First-principles data

We ran hybrid DFT (HSE06) on BaZn2GeSi (I4mm) and found that its calculated energy band gap is 0.00 eV. When In2AlN3 (I-4m2) (+0.75% biaxial strain in the (001) plane) is calculated with PBEsol on HSE06 bands + SOC, the one-third of the trace of the electron mobility tensor at room temperature is 1637 cm²/(V s), the average in-plane electron mobility at room temperature (strain plane) is 1731 cm²/(V s), the out-of-plane component of the electron mobility μn under in-plane strain (300 K) is 1447 cm²/(V s), the isotropically averaged hole mobility (T = 300 K) is 78.53 cm²/(V s), the ⟨μh⟩ in the strained plane (300 K) is 80.91 cm²/(V s) and the out-of-plane hole mobility at room temperature (normal to the strain plane) is 73.76 cm²/(V s). We ran DFT (LDA) on BaCa2Zn2 intermetallic (Cmmm) (remark: doubtful: it includes the strain energy of another functional's geometry) and found that its formation energy from the elements is -0.13 eV atom⁻¹. When LaRh2Si2N (I4/mmm) is calculated with DFT (PBEsol), the B0 is 179 GPa. We ran hybrid DFT (HSE06) on Au2NiGa (P4/mmm) and found that its mean density of states in a window of roughly ±0.2 eV centred on EF is 0.370 states/eV per atom, its average Fermi velocity is 6.654 10⁵ m/s, its Hill-averaged shear modulus GH is 33.52 GPa, its modulus of elasticity (Hill average) is 93.69 GPa, its elastic constant C11 is 211.6 GPa and its elastic constant C12 is 102.1 GPa. We ran v2-sregTM on alpha-tin monoxide (P4/nmm) (uniaxially strained by -3% along [110]) and found that its mean density of states in a window of roughly ±0.2 eV centred on EF is 0.055 states/eV per atom. We ran r²SCAN+rVV10 on KNa2Au3SbP (R3m) ((0001)-plane biaxial strain: +1.6%, cell clamped out of plane) and found that its calculated energy band gap is 0.46 eV. We ran DFT (PBEsol) on BaTiP2O8 (P-3m1) and found that its elastic constant C33 is 84.61 GPa, its elastic constant C44 is 42.59 GPa, its VRH Poisson's ratio is 0.271, its longitudinal sound velocity vl (polycrystalline) is 6.007 km s⁻¹, its isotropic aggregate VS is 3.369 km s⁻¹ and its elastic-constant Debye temperature TD is 463.8 K. We ran rVV10 on TiVMoSnS8 (P2/m) and found that its B0 is 42 GPa. When Y2PbSnO6 (R-3) is calculated with DFT (PBEsol), the ne − no is -0.178. When ZrAgAu intermetallic (I4mm) is calculated with hybrid DFT (HSE06), the mean atomic volume is 18.7 A^3/atom. When CrRu2Si (R-3m) is calculated with DFT (r2SCAN), the mean atomic volume is 12.7 A^3/atom.